DFT results

Compound & Symmetry & Case & expt. & Theory & Remark & Result \\
\hline
L12 TaIr₃ & - & (311)-oriented surface, 3.5 Å film & - & r2SCAN & - & electron work function 4.7 eV \\
AlSCl & C2/m & Te substituting for S (Te_S), 1 in 12 & - & r2SCAN+D3(BJ) & - & cell length a 13.78 angstrom; lattice constant b 3.672 angstrom; lattice constant c 6.518 angstrom; mean distance between the dopant and its 3 nearest neighbours 2.610 angstrom; per-atom volume change ΔV/V0 3.645 % \\
HgSn3SbP & P21/m & (010) surface, 4.0 Å film & - & r2SCAN & doubtful: it includes the strain energy of another functional's geometry & surface energy σ 0.3 J/m2 \\
Mo2RuSe4 & P-1 & Te substituting for Se (site 4 of 4), 1 in 16 & undoped Mo2RuSe4 (Chevrel phase, R-3): band gap 1.3 eV & HSE06 & - & calculated largest energy gap near the Fermi level 0.925 eV; calculated gap between the highest occupied and lowest unoccupied levels 0.925 eV \\
Ru₂NiCuAl₄ & I4mm & (100)-oriented surface, 10.0 Å film & - & r2SCAN & - & electronic DOS in a window of about ±0.2 eV centered on the Fermi energy 0.509 states/eV per atom \\
CaMgAuAl & C2/m & (110)-oriented surface, 8.1 Å film & - & r2SCAN & - & mean NN distance 2.687 angstrom; slab thickness d between the centres of the outermost atoms 6.771 angstrom; shortest nearest-neighbor distance 2.497 angstrom \\
RaAg₂SnSe₄ & I222 & (100)-oriented surface, 10.5 Å film & - & HSE06 & doubtful: the cells may differ in a second way, such as a distortion that only some of them made, so their differences needn't come from the stated change & ionization potential (IP) 5.7 eV \\
Ti₃TaC₂ & P6₃/mmc & neutral Ti on the Ta site (Ti_Ta), 48-atom cell & - & HSE06 & - & electronic DOS in a window of about ±0.4 eV centered on the Fermi energy 0.454 states/eV per atom \\
MgSiPAs & - & (010) slab, about 8 Å thick ({110} on the underlying tetragonal axes), with Bi for the outermost As & - & r2SCAN & - & electron affinity (EA) 4.0 eV \\
Y₂ScZn & P4mm & neutral interstitial Zn (Znᵢ), 32-atom cell & - & r2SCAN & - & electronic DOS in a window of about ±0.4 eV centered on the Fermi energy 1.111 states/eV per atom \\
Sc₂RuAl₃ & P6₃/mmc & (101̄0)-oriented surface, 9.1 Å film & - & r2SCAN & - & calculated electronic band gap 0.0 eV \\
MoRh₂Al & P4/mmm & (110)-oriented surface, 6.0 Å film & - & vdW-DF-cx & - & calculated electronic band gap 0.0 eV \\